Calculated properties

Within r2SCANh, Ga16Sn7RuO40 (P1) is found to have a theoretical E$_{g}$ of 2.0 eV.
TlPa3O8 (R-3m) was studied in HSE06, where its theoretical E$_{g}$^dir equals 2.84 eV.
Within r2SCAN, NbRh3 (P63/mmc) is found to have an E$_{f}$ of -0.6 eV per atom.
KMg2BiTe (Pnnm) was studied in HSE06+D3, where its E$_{f}$ equals -0.8 eV per atom.
Within r2SCAN, Cd1 Cu2 S4 Si1 (I$\bar{4}$2m) is found to have a shear modulus of elasticity of 31 GPa and an elastic modulus of 83 GPa.
Ta5C4N (P63/mmc) was studied in r2SCAN, where its net spin moment equals 0.0 μB per atom.
Va$_\text{O}$ (q = 0) in B1 O4 V1 (I$\bar{4}$) (under oxygen-rich conditions) was studied in r2SCAN, where its ΔE$_{f}$ equals 4.1 eV.
Within r2SCAN+rVV10, a (10$\bar{1}$1) slab of C1 Ge1 Th2 (R$\bar{3}$m) is found to have a vacuum work function of 2.7 eV.